{"formula": "zirconium digermanide", "sg": "Fddd", "xc": "PET-OMAD-S (machine-learned potential)", "E_f [eV/atom]": -0.64}
{"formula": "NNbTa", "sg": "P4/nmm", "xc": "MACE-MPA-0 (machine-learned potential)", "E_f [eV/atom]": -0.74}